Calculated properties

When S replacing Se (site 2 of 3) in a sheet of CuNb₂Se₆ (1/18 substitution) is calculated with r²SCAN (remark: doubtful), the work function is 5.23 eV.

When orthorhombic MnGaIn in Amm2, orthorhombic is calculated with AM05, the density of states within about 0.4 eV of the Fermi level is 0.628 states/eV per atom, the spin polarisation near the Fermi level is -7.88 % and the largest spin moment on one atom is 1.841 μB.

When In substituting for Cd in CdZnO2 in Cmmm (1 in 8) is calculated with PBEsol, the substitution energy is -0.90 eV.

When orthorhombic Cs₄CdFeF₈ in Cmmm, orthorhombic is calculated with PBEsol, the longitudinal speed of sound in a polycrystal is 3.194 km/s, the transverse speed of sound in a polycrystal is 1.628 km/s and the elastic Debye temperature is 200.5 K.

We ran MACE-MPA-0 (machine-learned potential) on cubic NiAlP in F4̄3m, cubic and found that its shear modulus (Hill average) is 26.00 GPa, its Young's modulus (Hill average) is 73.25 GPa, its elastic constant C11 is 150.6 GPa, its elastic constant C12 is 125.5 GPa, its elastic constant C44 is 42.08 GPa and its Poisson's ratio (Hill average) is 0.409.

We ran PBEsol on tetragonal MoPt₈(110) surface in I4/mmm, tetragonal (thickness t = 11.8 Å) and found that its work function is 5.54 eV.

We ran GW (G0W0@r2SCAN) on ZnGa2Se4 in P-42m and found that its theoretical widest gap near the Fermi level is 2.239 eV and its theoretical gap between filled and empty levels is 2.239 eV. Measurements on ZnGa2Se4 (phase not stated) find a band gap of 2.2 eV (298 K, approximate value).

We ran HISS on a film with its surfaces parallel to the (0001) planes of CrPd₃Cu₃ (approximately 11 Å thick, indexed in the ordered unit cell, with Mn on the outermost Cr sites) and found that its work function is 4.78 eV.